Calculated properties

When P63/mmc Ti(10-10) on P2/c YTaO4(010) is calculated with r2SCAN+rVV10 with HSE06 band edges (remark: this method failed a lab check: a barrier's change between two metals on one substrate), the electron barrier is 1.27 eV and the hole barrier is 4.36 eV.
When O on an interstitial site at the C54-TiSi2(111)/Si(001) interface (1.12×10¹⁴ per cm²) is calculated with HSE06 (remark: an idealized interface; the same calculation in r2SCAN failed its lab check), the electron barrier is 0.45 eV and the hole barrier is 0.70 eV.
We ran r2SCAN with HSE06 band edges on Sr on top of AlP (110) (remark: this method failed a lab check: a barrier's change between two contacts on one III–V crystal; this method failed a lab check: a barrier's change between two nitrides or other such compounds on Si or Ge) and found that its electron barrier is 0.30 eV and its hole barrier is 1.96 eV.
We ran r2SCAN with HSE06 band edges on Mo on ZnTe(110) (remark: this method failed a lab check: a barrier's change between two contacts on one III–V crystal; this method failed a lab check: a barrier's change between two nitrides or other such compounds on Si or Ge) and found that its electron barrier is 0.97 eV and its hole barrier is 0.99 eV.
We ran r2SCAN+rVV10 with HSE06 band edges on NbBO4 (110) covered by LaCd (100) (remark: this method failed a lab check: a barrier's change between two metals on one substrate) and found that its electron barrier is 0.44 eV and its hole barrier is 3.86 eV.
We ran r2SCAN+rVV10 with HSE06 band edges on Mg2Sn (111) covered by SrAg5 (0001) (remark: this method failed a lab check: a barrier's change between two metals on one substrate) and found that its electron barrier is 0.01 eV and its hole barrier is 0.03 eV.
We ran r2SCAN with HSE06 band edges on HfPt3 on AlAs(001) (remark: this method failed its lab check) and found that its electron barrier is 0.90 eV and its hole barrier is 1.09 eV.
When IrSn2 on top of Ge (110) is calculated with r2SCAN with HSE06 band edges (remark: this method failed its lab check), the electron barrier is 0.63 eV and the hole barrier is 0.02 eV.
When Hf5Si3 on top of Si (001), with B segregation is calculated with r2SCAN with HSE06 band edges (remark: this method failed its lab check), the electron barrier is 0.26 eV and the hole barrier is 0.85 eV.
We ran r2SCAN with HSE06 band edges on CoGa3 on top of 6H-SiC (0001) (remark: this method failed its lab check) and found that its electron barrier is 0.77 eV and its hole barrier is 2.14 eV.
We ran r2SCAN with HSE06 band edges on CoSi on top of Si (110), with In segregation (remark: this method failed its lab check) and found that its electron barrier is 0.61 eV and its hole barrier is 0.51 eV.
When the interface between Os (0001) and rhombohedral perovskite-structured LaAlO3 (10−10) is calculated with r2SCAN+rVV10 with HSE06 band edges, the electron barrier is 2.18 eV.
When ZnCO3 (10-14) covered by ScSe (100) is calculated with r2SCAN+rVV10 with HSE06 band edges (remark: this method failed a lab check: a barrier's change between two metals on one substrate), the electron barrier is 1.24 eV and the hole barrier is 4.60 eV.
When YF3 (010) covered by TiRu (110) is calculated with r2SCAN+rVV10 with HSE06 band edges (remark: this method failed a lab check: a barrier's change between two metals on one substrate), the electron barrier is 3.24 eV and the hole barrier is 7.07 eV.
We ran r2SCAN with HSE06 band edges on Rh2Ge on top of Si (001) and found that its electron barrier is 0.63 eV and its hole barrier is 0.49 eV.
We ran r2SCAN on N_Si substitutional impurity at the NiSi(001)∥Si(001) interface (1.12×10¹⁴ per cm²) (remark: another sort of site lies lower; a nearly equal site gives another shift; an idealized interface; this method failed its lab check) and found that its electron barrier is 0.58 eV and its hole barrier is 0.20 eV.
When YF3 (010) covered by Cr3Si (110) is calculated with r2SCAN+rVV10 with HSE06 band edges (remark: this method failed a lab check: a barrier's change between two metals on one substrate), the electron barrier is 2.82 eV and the hole barrier is 7.50 eV.
We ran r2SCAN with HSE06 band edges on ScB2 on In2AsP(110) (remark: this method failed its lab check) and found that its electron barrier is 0.19 eV and its hole barrier is 0.56 eV.
We ran r2SCAN+rVV10 with HSE06 band edges on Cmcm SrSn(010) on R3m InSe(0001) (remark: this method failed a lab check: a barrier's change between two metals on one substrate) and found that its electron barrier is -0.53 eV and its hole barrier is 1.65 eV.
When PtTe on top of AlGaAs2 (001) is calculated with r2SCAN with HSE06 band edges (remark: this method failed its lab check), the electron barrier is 1.15 eV and the hole barrier is 0.59 eV.
When VNi2Ga on top of Cd2SeTe (001) is calculated with r2SCAN with HSE06 band edges (remark: this method failed its lab check), the electron barrier is -0.10 eV and the hole barrier is 1.19 eV.
When PbF4 (001) covered by WTe2 (001) is calculated with r2SCAN+rVV10 with HSE06 band edges (remark: this method failed a lab check: a barrier's change between two metals on one substrate), the electron barrier is -0.01 eV and the hole barrier is 3.77 eV.
When Be on top of InAs (110) is calculated with r2SCAN with HSE06 band edges (remark: this method failed a lab check: a barrier's change between two contacts on one III–V crystal; this method failed a lab check: a barrier's change between two nitrides or other such compounds on Si or Ge), the electron barrier is -0.74 eV and the hole barrier is 0.99 eV.
We ran r2SCAN+rVV10 with HSE06 band edges on the interface between Sn (100) and orthorhombic perovskite-structured LaGaO3 (120) and found that its electron barrier is 1.60 eV.